Simulation summary

monoclinic TaMnS₄ (space group P2/m); r²SCAN+rVV10; quadrupole coupling size (Ta): 1142 MHz; highest NQR line (Ta): 226 MHz